Computed values

| Formula | Symmetry | Method | Result |
|---|---|---|---|
| monoclinic BaSr3P2Br2 | #8 | hybrid DFT (HSE06) | calculated min. direct gap 2.20 eV; calculated Eg^SOC 2.11 eV |
| tetragonal NiPt9Ga2 | #123 | DFT (r2SCAN) | size of the spin moment per nickel atom with spin-orbit interaction included 1.08 Bohr magnetons |
| monoclinic Sb2Se | #10 | r2SCAN+rVV10 | heat of formation -0.06 eV/atom |
| tetragonal RaAg2GeS4 | #121 | DFT (r2SCAN) | m* of holes parallel to the (001) plane 0.58 m₀; mh* (∥ c) 0.87 m₀ |
| tetragonal AcRuOsSi2 | #119 | DFT (r2SCAN) | heat of formation -0.80 eV/atom |
| hexagonal PtCuZn3Sn2 | #194 | DFT (r2SCAN) | ε1 at 633 nm -13; optical dielectric constant (imaginary part, 633 nm) 31 |
| tetragonal CaRh2Ga2 | #127 | DFT (r2SCAN) | calculated Eg 0.00 eV |
| tetragonal CaZr4Rh5 | #123 | DFT (r2SCAN) | ε1 at 633 nm -2.1; optical dielectric constant (imaginary part, 633 nm) 12 |
| monoclinic BaCo2Si2O7 | #15 | r2SCAN+U | me* at 5° from [10−1] 28 m₀ |
| orthorhombic La2Pt3Si | #25 | DFT (r2SCAN) | worst-axis ρ0λ 24.0 ×10⁻¹⁶ Ω m² |
| tetragonal La5RhS4 | #139 | r2SCAN+rVV10 | elastic shear modulus 39.4 GPa; E-modulus 102 GPa; Poisson's ratio 0.29; calculated density 6.04 g/cc; bulk modulus 82.5 GPa; elastic anisotropy index Aᵁ 1.2 |
| tetragonal Pt6InSn | #123 | DFT (r2SCAN) | volume 16.2 Å³ per atom |